{"formula": "rhombohedral Sn4MgTe5", "sg": "R-3m, No. 166", "xc": "DFT (PBEsol)", "compression modulus [GPa]": 47}
{"formula": "(110)-oriented tetragonal CrMoTa4 surface", "sg": "P4/mmm, No. 123", "case": "4.5 Å thick layer", "xc": "r2SCAN meta-GGA", "mean nearest-neighbour (NN) spacing [angstrom]": 2.528, "slab thickness between the outermost nuclei [angstrom]": 2.151, "shortest nearest-neighbor distance [angstrom]": 2.441}
{"formula": "(10-11)-oriented AlB2-type YB2 surface", "case": "11.4 Å thick layer", "xc": "HSE12", "remark": "doubtful: it includes the strain energy of another functional's geometry", "surface formation energy [J/m2]": 1.9}
{"formula": "orthorhombic Ag3AsS4", "sg": "Pmn2_1, No. 31", "case": "Bi atom occupying an As lattice site, 25% Bi doping", "xc": "HISS+SOC", "calculated largest eigenvalue gap in the neighborhood of the Fermi level [eV]": 1.466, "calculated energy separation between the highest filled and lowest empty states [eV]": 1.466}
{"formula": "θ-TaN", "sg": "P-6m2, No. 187", "case": "Rh atom occupying a Ta lattice site, site fraction 1/18", "xc": "SOGGA", "remark": "doubtful: it includes the strain energy of another functional's geometry", "energy of substitution [eV]": 3.8}
{"formula": "tetragonal FeYSi", "sg": "P4/nmm, No. 129", "case": "neutral vacancy on the Fe sublattice, supercell of 24 atoms", "xc": "WC", "average DOS within approximately ±0.4 eV of the Fermi level [states/eV per atom]": 0.889}
{"formula": "(10-10)-oriented hexagonal PtSc6Te2 surface", "sg": "P-62m, No. 189", "case": "20.1 Å thick layer", "xc": "HSE06 hybrid DFT", "calculated bandgap energy [eV]": 0.0}
{"formula": "monoclinic InRuI6", "sg": "C2, No. 5", "case": "2D sheet, 1-layer", "xc": "PBEsol+SOC", "magnetic moment [μ_B/atom]": 0.1}
{"formula": "(100)-oriented orthorhombic AlIn2N2As surface", "sg": "Imm2, No. 44", "case": "3.7 Å thick layer", "xc": "r2SCAN+SOC", "ionization potential [eV]": 5.6}
{"formula": "Heusler GaCo2Fe", "case": "Ag atom occupying a Co lattice site, site fraction 1/16", "xc": "DFT (PBEsol)", "average DOS within approximately ±0.4 eV of the Fermi level [states/eV per atom]": 0.571, "spin polarization ratio near the Fermi energy [%]": -27.70, "total spin magnetic moment of the cell [Bohr magnetons]": 39.72, "largest local magnetic moment (spin contribution) [Bohr magnetons]": 2.780}
{"formula": "orthorhombic Hf2B3", "sg": "Cmcm, No. 63", "case": "Ga atom occupying a B lattice site (site 3 of 3), site fraction 1/30", "xc": "DFT (PBEsol)", "energy of substitution [eV]": 2.0}
{"formula": "TaRh2Ga", "sg": "P4/mmm", "xc": "PET-OMat-S (machine-learned potential)", "compression modulus [GPa]": 209}
{"formula": "(100)-oriented tetragonal SnIr2LaSb surface", "sg": "P4/nmm, No. 129", "case": "4.4 Å thick layer", "xc": "MACE-MPA-0 (machine-learned potential)", "surface formation energy [J/m2]": 0.8}
{"formula": "tetragonal NiCo14Ir", "sg": "P4/mmm, No. 123", "xc": "GAM", "average DOS within approximately ±0.4 eV of the Fermi level [states/eV per atom]": 1.080, "spin polarization ratio near the Fermi energy [%]": -73.38, "largest local magnetic moment (spin contribution) [Bohr magnetons]": 1.817}
{"formula": "rhombohedral AgMg2O6I", "sg": "R3, No. 146", "case": "neutral antisite I on the Mg sublattice (site 1 of 2), 40-site supercell, all Δμ = 0 relative to the elemental phases", "xc": "MACE-MPA-0 (machine-learned potential)", "E_f [eV]": 6.6}
{"formula": "WMo2VTe8", "sg": "Pmm2", "case": "neutral V-on-Te antisite (site 2 of 4), 24-atom cell, from the pure elements", "xc": "rVV10", "E_f [eV]": 3.0}